First-principles data

crystal	system	method	remark	reacting H-C distance at the transition state [Å]	reacting Ru-O distance at the transition state [Å]	reacting O-H distance at the transition state [Å]	reacting ruthenium–carbon distance at the transition state, shortest of 5 [Å]	d(Ru–C)_TS, longest of 5 reacting pairs [Å]
methylated amorphous SiO2 (a model of SiOCH), with 2.8 Si-CH3 and 1.4 OH per nm²	reaction O-H* + Ru(EtCp)2 → O-Ru(EtCp)* + EtCpH (Ru(EtCp)2 = bis(ethylcyclopentadienyl)ruthenium) at a full inhibitor layer of hexamethyldisilazane (bound by SiMe3(NHSiMe3) + H* → SiC3H9* + SiC3H11N; 0.7 per nm²), 1.45 nm² cell	r²SCAN+rVV10	one patch of a glass that a learned potential made; the slab may have a lower form	1.35	2.15	1.26	2.30	3.09